Computed values

With r²SCAN+rVV10, we obtain for one Pt atom on suspended single-layer 1H-MoSe₂ with two vertically aligned Se vacancies, one per face (where the atom settles on the sheet) a Bader charge of Pt of -0.45 e, a Hirshfeld moment of Pt of 0.00 μB, a net spin moment of 0 μB and a shortest Pt-Mo distance of 2.62 Å. Calculations on atomic oxygen adsorbed as a layer on Ru(101̄1) (surface cell area 0.93 nm²) with rev-vdW-DF2 yield a work function (9.7 per nm²) of 6.41 eV, a mean Bader charge per adsorbate (9.7 per nm²) of -0.79 e, a work function (11.9 per nm²) of 6.68 eV, a mean Bader charge per adsorbate (11.9 per nm²) of -0.77 e, a work function (15.1 per nm²) of 7.19 eV and a mean Bader charge per adsorbate (15.1 per nm²) of -0.67 e. Calculations on Sc-doped, O-deficient tetragonal Hf₀.₅Zr₀.₅O₂ (P42/nmc) with Sc on 12.5% of cation sites and compensating vacancies on 3.12% of O sites (epitaxial constraint: polar phase (001), biaxial strain -2%, orientation of lowest energy for this phase, 1 SQS, Hf₁₄Zr₁₄Sc₄O₆₂) with r²SCAN+rVV10 yield an effective coordination number of Sc of 6.3, a mean bond length of Sc of 2.141 Å, an effective coordination number of Hf of 6.8, a mean bond length of Hf of 2.138 Å, an effective coordination number of Zr of 6.8 and a mean bond length of Zr of 2.152 Å. With optB88-vdW//rev-vdW-DF2, we obtain for the (111) face of titanium silicide TiSi (space group Pnma) (outer planes as cut: Si/Ti/Si/Si at depths of 0.0/0.1/0.8/1.1 Å, axes: 6.5 × 3.6 × 5.0 Å) (remark: not checked against measurements) a surface energy (at mid-range chemical potentials) of 2.25 J/m². Calculations on an oxygen–silicon divacancy in α-quartz SiO₂ (space group P3₂21) (spin-polarized, total moment 0 μB at charge state +2 and 1 μB at charge state +1, not the lowest-energy structure but a metastable one at charge state +1) with DD-r²SCAN (remark: one charge is never the lowest (negative U)) yield a mass-weighted displacement ΔQ between the charge states (+2/+1) of 3.44 amu^½ Å and a largest displacement of an atom between the charge states (+2/+1) of 0.49 Å. Calculations on Mo occupying Al sites at a symmetric tilt boundary in CsCl-type RuAl (Σ = 5, boundary plane (310), tilt axis [001]) (1.18 solutes per nm² of boundary) with LAK + Landauer transport (remark: the same calculation in r2SCAN missed its lab check on pure metals' clean boundaries; the solute hardly binds there; the solute's site lies off the boundary plane; may not be converged) yield a specific resistance added to the clean boundary's of 0.030 fΩ m², a specific resistance of 2.59 fΩ m², a mean electron reflection probability of 77.1 % and a Landauer conductance per area of 0.2973 ×10¹⁵ S/m². With DFT (r2SCAN), we obtain for wurtzite AlN with Ca on 4.17% of the cation sites and Si on 4.17% of the cation sites (stress-free, one quasi-random Al44Ca2Si2N48 cell, single domain) (remark: the same calculation in r2SCAN+rVV10 missed its lab check) a piezoelectric constant d33 of 5.3 pm/V, a piezoelectric constant d31 of -2.2 pm/V, a piezoelectric constant d15 of -2.8 pm/V and a piezoelectric constant d33,f of a clamped film (along c) of 3.98 pm/V. With ωB97M-V//ωB97X-D3(BJ), we obtain for gaseous In(NEtMe)2 (name: bis(ethylmethylamido)indium) a change in the anion's energy on relaxing from the neutral's geometry of -0.48 eV. With RPBE on rescaled r²SCAN geometries, we obtain for fluorine at an interstitial site in ruthenium silicide RuSi (space group Pm3̄m) (energetically most favorable site, F–Si coordination number 1, host Si moved off regular sites, F supplied by HF releasing H₂) (remark: not checked against measurements) a solution energy (without zero-point energy) of 5.36 eV and a solution energy (with zero-point energy from r2SCAN) of 5.33 eV. Calculations on an O atom (bonded to 2 In and 2 Ga; 3.88 Å from the defect) at interstitial H (charge -1; as a hydroxyl; nearest metals In at 2.8 Å, In at 2.8 Å, In at 2.9 Å, In at 3.0 Å and In at 3.1 Å) in a-InGaZnO (In:Ga:Zn = 2:1:1) with LAK on r²SCAN geometries (remark: such values missed their lab check; a learned potential made the glass; it may ionize in a larger cell; metals trap two of the electrons, and in HSE06 such forms are almost never as stable as charge +1; includes a lasting rearrangement of the glass) yield a quadrupole coupling C_Q of ¹⁷O of -3.38 MHz. With harmonic transition-state theory on r²SCAN+rVV10//rev-vdW-DF2, we obtain for the reaction Ir(Cp)* + O* → Ir* + cyclo[CH(O)CHCHCHCH]* on Ir(111) (remark: the same calculation in rev-vdW-DF2 missed its lab check on barriers; the saddle is only one stage's, and another may be higher; a much lower path may exist; DFT didn't follow the whole path) a log10 of the forward rate constant in s⁻¹ (200 °C, per site at unit coverages) of -15.6, a log10 of the forward rate constant in s⁻¹ (300 °C, per site at unit coverages) of -11.0, a log10 of the forward rate constant in s⁻¹ (400 °C, per site at unit coverages) of -7.8 and a log10 of the backward rate constant in s⁻¹ (300 °C, per site at unit coverages) of 0.5. Calculations on the gas-phase reaction TaMeF4 → TaF4 + Me with a collision-limit estimate on ωB97M-V//PBE0-D3(BJ) (remark: not checked against measurements) yield a log10 of an upper bound on the high-pressure rate constant in s⁻¹ (200 °C) of -13.8, a log10 of an upper bound on the high-pressure rate constant in s⁻¹ (300 °C) of -8.2 and a log10 of an upper bound on the high-pressure rate constant in s⁻¹ (400 °C) of -4.3. Calculations on gaseous AlF2(CH3) with rev-vdW-DF2//r²SCAN+rVV10 (remark: only r2SCAN+rVV10 has a lab check's verdict) yield a dimerisation energy (per dimer, negative if bound) of -1.83 eV. With HSE06 (partly with r²SCAN force constants) + T-matrix and Boltzmann transport, we obtain for silicon on the gallium site in α-Ga₂O₃ (space group R3̄c) (charge state +1, free-carrier scattering neglected, defect concentration 1 × 10²⁰ cm⁻³, directionally averaged) (remark: the same calculation in r2SCAN missed its lab check on dopants that give free carriers) a lattice thermal conductivity at 300 K (with only the defect's mass change) of 14.4 W/(m K). Calculations on an In atom (neighbours O at 2.12, 2.18, 2.22, 2.36 and 2.41 Å; H at 2.16 Å; nearest metal Ga at 2.93 Å; 2.11 Å from the defect) at an O vacancy holding one H (charge 0; as H on metal; the missing O was bonded to 1 In, 1 Ga and 2 Zn; nearest metals Zn at 1.7 Å, In at 2.1 Å, Ga at 2.3 Å, Zn at 2.4 Å and In at 3.4 Å) in a-InGaZnO₄ obtained at a quenching rate of 270 K ps⁻¹ with HSE06 on r²SCAN geometries (remark: not checked against measurements; a learned potential made the glass; it may ionize in a larger cell; this method's Ga and In couplings were 30 to 70% too small in two measured radicals; the isotropic part lacks core polarization; this form is never the stable one in HSE06) yield an isotropic ¹¹⁵In hyperfine coupling of 2018 MHz, a principal ¹¹⁵In hyperfine value (smallest in size) of 1960 MHz, a principal ¹¹⁵In hyperfine value (middle in size) of 1962 MHz and a principal ¹¹⁵In hyperfine value (largest in size) of 2132 MHz. Calculations on the reaction BuSH → SBu* + H* (by S-H scission; BuSH = butanethiol) on native oxide of tungsten, modeled as amorphous WO₃ with 4.1 OH per nm² (1.46 nm² supercell, gas pressure 10 Pa) with transition-state theory on rev-vdW-DF2//r²SCAN+rVV10 (remark: this method missed its lab check on sticking probabilities; one patch of a glass that a learned potential made; with estimated vibrations) yield a log10 of the rate constant of the reaction from the adsorbed state in s⁻¹ (250 °C) of 1.8. Calculations on random substitution of silicon by germanium in nickel silicide NiSi (space group Pnma) (6% of Si sites, equivalent to 3.1 per 100 total lattice sites) with DFT (PBEsol) yield a density of states at the Fermi level of 0.27 states/(eV atom). Calculations on a vacant zirconium site in monoclinic ZrO₂ (space group P2₁/c) (spin-polarized, total moment 1 μB at charge state -1 and 0 μB at charge state -2, not the lowest-energy structure but a metastable one at charge state -1) with HISS (remark: one charge is never the lowest (negative U); the host also self-traps holes; such values missed their lab check) yield a vertical emission energy if radiative (hole capture at charge -2) of 0.86 eV and a vertical photoionization energy (hole release from charge -1) of 4.31 eV. Calculations on an isolated pair of neutral Si and Se atoms (lowest electronic state found, relative to the separate atoms) with scalar-relativistic CCSD(T) (remark: not checked against measurements) yield an interaction energy (0.2 Å apart) of 9028.3 eV, an interaction energy (0.25 Å apart) of 5638.9 eV, an interaction energy (0.3 Å apart) of 3663.0 eV, an interaction energy (0.35 Å apart) of 2480.6 eV, an interaction energy (0.4 Å apart) of 1752.6 eV and an interaction energy (0.45 Å apart) of 1286.3 eV. Calculations on the decomposition of chemisorbed or physisorbed PH₃ to surface-bound PH₂ and H on Al/Ir-terminated IrAl(110) with optB88-vdW//rev-vdW-DF2 (remark: not checked against measurements) yield a reaction energy (each species adsorbed separately) of -0.69 eV. Calculations on an O atom (bonded to 3 In and 1 Zn; 3.08 Å from the defect) at interstitial H (charge +1; as a hydroxyl; nearest metals Ga at 2.4 Å, In at 2.6 Å, Zn at 2.6 Å, Ga at 2.8 Å and In at 3.1 Å) in a-InGaZnO (In:Ga:Zn = 3:2:1) with DFT (r2SCAN) (remark: not checked against measurements; a learned potential made the glass; without the cell's charged background, about 0.2 eV higher per unit of positive charge; with the core hole its sign may differ) yield an initial-state O 1s binding-energy shift (relative to its element's mean in the defect-free film) of 0.52 eV and an initial-state O 1s binding-energy shift (relative to the same atom without the defect) of 0.06 eV. Calculations on an O atom (bonded to 2 Si at 1.64 to 1.65 Å with an angle of 127°; 5.4 Å into the amorphous SiO2 from the interface) in a stack of 4H-SiC(11̄00) with an overlayer of SiO₂ with HSE06 ΔSCF (remark: atoms' shifts narrowly missed their lab check; one small model of the interface) yield a core-level O 1s binding-energy shift (relative to the mean line inside the amorphous SiO2) of -0.06 eV. Calculations on N on O's site next to N on O's site in alpha-Al2O3 (space group R-3c) (charge -1, spin 1/2, about C1 symmetry, nucleus: Al with 5 O at 1.87 to 1.98 Å and 1 N at 1.99 Å, 4.58 Å from the atom with the most spin) with DD-PBE0 on HSE06 geometries (remark: the isotropic part lacks core polarization) yield an isotropic ²⁷Al hyperfine coupling a of 46.5 MHz and an axial ²⁷Al hyperfine coupling b (A∥ = a + 2b) of 5.39 MHz. With r²SCAN with semicore states, we obtain for an O atom (bonded to 2 In, 1 Ga and 1 Zn at 1.89 to 2.39 Å) in a-InGaZnO (In:Ga:Zn = 3:1:1) (defect-free quenched configuration #1) (remark: such values missed their lab check; a learned potential made the glass) a quadrupole coupling C_Q of ¹⁷O of -3.44 MHz. With hybrid DFT (HSE06), we obtain for Cu on Ti's site in anatase TiO2 (space group I41/amd) (charge +1, spin 2, about Cs symmetry, nucleus: O with 2 Ti at 1.91 to 1.93 Å and 1 Cu at 1.94 Å, 1.94 Å from the atom with the most spin) (remark: a lower, rearranged state exists) a net p spin on the atom (in its PAW sphere) of 0.112 electrons. Calculations on the dissociation of adsorbed HCOOH into adsorbed COOH and H on O-precovered Mo(110) (10.7 O atoms per nm²) (surface cell area 1.12 nm²) with r²SCAN+rVV10//rev-vdW-DF2 (remark: the same calculation in rev-vdW-DF2 missed its lab check on clean surfaces' barriers; the layer has a lower arrangement that the search missed; the barrier may be far too high, as the path may not begin at the reactant's lowest pose; counts from the reactant's rearranged layer; the top may be too high, as its layer is in a higher form than the reactant's; any barrier to entering the layer is left out) yield an energy of the transition state relative to the gas-phase reactant of -0.62 eV. With DFT (r2SCAN), we obtain for hydrogen at an interstitial site in zinc-blende GaP (space group F4̄3m) a Bader charge of the H atom (defect charge +1) of -0.57 e and a Bader charge of the H atom (defect charge -1) of -0.49 e. Calculations on the reaction MoNF4* + H* → MoNF3* + HF* on Mo/N-terminated β-Mo2N(001) with rev-vdW-DF2 yield a Mo-F distance in the transition state (breaking bond) of 3.40 Å, a F-H distance in the transition state (forming bond) of 1.21 Å, a magnitude of the transition state's imaginary frequency (rigid slab) of 998 cm-1, a net Bader charge on the adsorbate in the transition state of -1.65 e and a zero-point correction to the forward barrier of -0.07 eV. With optB88-vdW//rev-vdW-DF2, we obtain for the reaction Mo(N(CH3)2)4* → Mo(N(CH3)2)3* + N(CH3)2* on Si-terminated hexagonal MoSi2(10-11) (remark: the same calculation in rev-vdW-DF2 missed its lab check; the saddle has no imaginary mode on a rigid slab; further bonds break past the saddle) an activation barrier from the adsorbed reactant of 0.11 eV and an energy of the transition state relative to the gas-phase reactant of -2.37 eV. With r²SCAN+rVV10, we obtain for one H2 molecule in Si₂₈B₆P₄O₇₅ glass (a borophosphosilicate with Si, B and P in the atomic proportions 14:3:2) (TS, one cell's bottleneck, 5 Si/3 B/2 P/10 O ring, center 1.93 Å from nearest pristine-glass atom, min. contact 2.23 Å (H–O)) (remark: the glass is a bond-switching model) a Bader charge of the molecule of 0.00 e, a bond length in the molecule of 0.744 Å, a largest displacement of an atom of the glass of 0.46 Å and a strain energy of the glass of 0.19 eV. With DFT (PBEsol), we obtain for a molybdenum-vacancy complex in alpha-Co (ground-state configuration along the migration path) (remark: a rival form or path lies close; the same calculation in RPBE missed its lab check) a relaxation volume of -1.0 Å³. With hybrid DFT (HSE06), we obtain for Ce on Si's site in zinc-blende GeSi (space group F-43m) (with the pure elements as reservoirs) (remark: a hybrid suits this metal reservoir poorly; not checked against measurements) a formation energy with Fermi level in mid gap of 1.32 eV, a most stable charge with Fermi level in mid gap of -1 e and a formation energy with Fermi level at valence band top (charge -1) of 1.86 eV.